Simulation summary

We ran RPBE on rescaled rev-vdW-DF2 geometries on B in place of one Ni atom in the top plane of the ferromagnetic Ni(100) surface (remark: the same calculation in rev-vdW-DF2 missed its lab check on pure metals) and found that its E_f(B_Ni) vs. BH₃(g) − 3/2 H₂(g) and FM solid Ni is -1.03 eV and its segregation energy ΔE_seg referenced to a like site 5.2 Å beneath the surface (negative values favour this site) is -0.96 eV.
We ran RPBE on rescaled rev-vdW-DF2 geometries on Ta in place of one Al atom in the top plane of the Al-terminated Al3Ta(110) surface (remark: the same calculation in rev-vdW-DF2 missed its lab check on pure metals) and found that its substitutional energy of Ta at the Al site (μ_Ta and μ_Al from the pure solids) is 1.99 eV and its segregation energy ΔE_seg referenced to a like site 5.3 Å beneath the surface (negative values favour this site) is 0.69 eV.
When substitutional Ag at the Al site 2.7 Å below the Al-terminated γ-TiAl(110) surface (4-atom cell indexing) is calculated with rev-vdW-DF2 (remark: this method missed its lab check on pure metals), the substitutional energy of Ag at the Al site (μ_Ag and μ_Al from the pure solids) is 0.80 eV and the segregation energy ΔE_seg referenced to a like site 5.5 Å beneath the surface (negative values favour this site) is -0.07 eV.
When Ga in place of one Ta atom 2.2 Å below the Ta(110) surface is calculated with rev-vdW-DF2 (remark: this method missed its lab check on pure metals), the substitutional impurity formation energy (μ_Ga set by gaseous GaH₃ minus 3/2 H₂, μ_Ta by bulk solid Ta) is -1.40 eV and the segregation energy ΔE_seg referenced to a like site 4.6 Å beneath the surface (negative values favour this site) is 0.34 eV.
When oxygen substituted for one ruthenium atom 0.2 Å beneath the CsCl-type RuSi(110) surface terminated by both ruthenium and silicon (O shifts off the site during geometry optimization) is calculated with rev-vdW-DF2 (remark: this method missed its lab check on pure metals), the reaction energy for substituting O for Ru, consuming H₂O(g) and releasing H₂(g) and Ru(s) is 0.84 eV and the segregation energy ΔE_seg referenced to a like site 4.2 Å beneath the surface (negative values favour this site) is -2.64 eV.
We ran r2SCAN+rVV10 on rescaled rev-vdW-DF2 geometries on substitutional As on the Si site 4.6 Å below the Si/Ti-terminated C54-TiSi₂(131) surface (lattice parameters a < b < c) (remark: the same calculation in rev-vdW-DF2 missed its lab check on pure metals) and found that its substitutional impurity formation energy (μ_As set by gaseous AsH₃ minus 3/2 H₂, μ_Si by bulk solid Si) is -0.73 eV.
We ran BEEF-vdW on rescaled rev-vdW-DF2 geometries on B in place of one Mo atom 5.0 Å below the Si-terminated tetragonal MoSi2(112) surface (B relaxes off the site) (remark: the same calculation in rev-vdW-DF2 missed its lab check on pure metals; metastable, as the impurity lies lower away from the site) and found that its substitutional impurity formation energy (μ_B set by gaseous BH₃ minus 3/2 H₂, μ_Mo by bulk solid Mo) is 4.34 eV.
When a single Sb-for-Ni substitution 0.5 Å under the mixed Ni–Si termination of NiSi(111) (lattice constants ordered b < a < c) is calculated with RPBE on rescaled rev-vdW-DF2 geometries (remark: the same calculation in rev-vdW-DF2 missed its lab check on pure metals; a host atom moved far off its site; metastable, as the impurity lies lower away from the site), the E_f(Sb_Ni) vs. SbH₃(g) − 3/2 H₂(g) and FM solid Ni is -0.13 eV.
When I in place of one N atom in the top plane of the TiN(100) surface (I relaxes off the site) is calculated with RPBE on rescaled rev-vdW-DF2 geometries (remark: the same calculation in rev-vdW-DF2 missed its lab check on pure metals; run without spin, though it may be magnetic), the substitution energy (I taken from gaseous HI minus ½ H2, N returned to gaseous NH3 minus 3/2 H2) is -0.62 eV.
We ran RPBE on rescaled rev-vdW-DF2 geometries on Cl_Ni in NiAl(100) (Al-terminated, site depth 4.3 Å) (remark: the same calculation in rev-vdW-DF2 missed its lab check on pure metals; the clean slab may be magnetic) and found that its substitution energy with Cl referenced to HCl(g) − ½ H₂(g) and Ni to ferromagnetic bulk Ni is 4.49 eV.
When W_Rh in RhAl(110) (Al/Rh-terminated, site depth 2.3 Å) is calculated with BEEF-vdW on rescaled rev-vdW-DF2 geometries (remark: the same calculation in rev-vdW-DF2 missed its lab check on pure metals), the substitutional energy of W at the Rh site (μ_W and μ_Rh from the pure solids) is 3.62 eV and the segregation energy ΔE_seg referenced to a like site 4.3 Å beneath the surface (negative values favour this site) is 0.24 eV.
When a single B-for-Al substitution 4.9 Å under the mixed Al–Sc termination of Al₃Sc(111) is calculated with BEEF-vdW on rescaled rev-vdW-DF2 geometries (remark: the same calculation in rev-vdW-DF2 missed its lab check on pure metals), the substitutional impurity formation energy (μ_B set by gaseous BH₃ minus 3/2 H₂, μ_Al by bulk solid Al) is 1.21 eV.